Calculated properties

Q: What does rMS-RPBEl give for V substituting for Au in A15 Ta3Au (space group Pm-3n) (1 in 8) (remark: doubtful: it includes the strain energy of another functional's geometry)?
A: The substitution energy is -0.54 eV.

Task: estimate the vdW-DF2 result for Ga2SiS (space group I-42d).
Answer: volume 24.0 Å³ per atom

Q: What does r2SCAN meta-GGA give for the Ni2CoTa (100) surface (space group I-4m2) (film thickness 7.2 Å)?
A: The work function is 4.52 eV.

Task: estimate the HSE06 hybrid DFT result for Al3N2P (space group Cmc21).
Answer: formation energy -1.13 eV per atom

Task: estimate the GGA-PBEsol result for Ge substituting for Ga (site 2 of 2) in CrRh4CuGa2 (space group P4/mmm) (1 in 8).
Answer: lattice constant a 4.170 Å, lattice constant c 6.019 Å, mean distance from the doped site to its 8 nearest neighbours 2.548 Å and change in volume per atom 0.071 %

Q: What does GGA-PBEsol give for RhAgCs2F6 (space group Fm-3m) (remark: without LO-TO splitting)?
A: The highest zone-center phonon frequency is 477 cm⁻¹.

Task: estimate the HISS+SOC result for Ca2Sr3Ba4 (space group C2/m).
Answer: density of states within about 0.2 eV of the Fermi level 1.242 states/eV per atom

Task: estimate the HSE06 hybrid DFT result for a neutral indium-on-scandium antisite defect in In2Pd5Sc (space group I4/mmm) (32-atom cell, chemical potentials of the pure elements) (remark: doubtful: it includes the strain energy of another functional's geometry).
Answer: formation energy 1.50 eV

Task: estimate the PBEsol+DMFT result for a neutral zirconium vacancy (site 2 of 2) in Cr2Zr3N5 (space group C2/m) (30-atom host supercell).
Answer: largest lasting moment of a d shell in the paramagnet 2.560 μB and largest instantaneous moment of a d shell 2.870 μB

Task: estimate the HSE06 hybrid DFT result for a sheet of Sr2SeBr2.
Answer: electron affinity 2.86 eV

Task: estimate the rMS-RPBEl result for the Ga2SbS4 (100) surface (space group I4/m) (film thickness 10.8 Å).
Answer: computed band gap 0.00 eV

Q: What does DFT-LDA give for Zr5Si3N (space group P-31m)?
A: The density of states within about 0.4 eV of the Fermi level is 0.455 states/eV per atom.

Task: estimate the HSE06 hybrid DFT result for the (010) surface of Co4Al5Si (space group C2/m) (4.0 Å film).
Answer: work function 4.51 eV

Q: What does DFT-LDA give for ordered Sn0.8Ge0.2Te (space group I4)?
A: The computed smallest direct gap is 0.608 eV.

Task: estimate the rev-vdW-DF2 result for Nb2W3Mo2 (space group R-3m).
Answer: density of states within about 0.4 eV of the Fermi level 0.473 states/eV per atom

Q: What does HSE06 hybrid DFT give for the AlCu2Ni (100) surface (space group I-4m2) (film thickness 7.2 Å) (remark: doubtful)?
A: The density of states within about 0.2 eV of the Fermi level is 0.285 states/eV per atom.

Task: estimate the DD-r2SCANH result for CuPN2 (space group I-42d).
Answer: computed widest gap near the Fermi level 3.550 eV and computed gap between filled and empty levels 3.550 eV

Task: estimate the GGA-PBEsol result for the (110) surface of Zn2SnSiN4 (space group Pmn21) (8.4 Å film).
Answer: ionization potential 4.83 eV

Q: What does r2SCAN meta-GGA give for a neutral nitrogen vacancy (site 1 of 2) in WTaN (space group P31m) (27-atom host supercell)?
A: The density of states within about 0.4 eV of the Fermi level is 0.459 states/eV per atom.

Task: estimate the r2SCAN meta-GGA result for tantalum-site zirconium (site 2 of 2) in MoVTa4C4 (space group P-1) (substitution level 1/12).
Answer: substitution energy -0.15 eV

Task: estimate the N12 result for Sn3Ti2SSe9 (space group P1).
Answer: density of states within about 0.4 eV of the Fermi level 0.408 states/eV per atom

Task: estimate the HISS result for the Cu2LaP2 (100) surface (space group I4/mmm) (film thickness 11.6 Å).
Answer: computed band gap 0.00 eV

Q: What does r2SCAN meta-GGA give for silicon-site nickel in chalcopyrite CdSiP2 (substitution level 1/8)?
A: The substitution energy is 2.00 eV.

Q: What does rVV10 give for Mo3VSe6Te2 (space group Cm) (remark: doubtful: it relaxed to a cell whose proportions differ from the given one's by over 8%)?
A: The density of states within about 0.4 eV of the Fermi level is 0.494 states/eV per atom.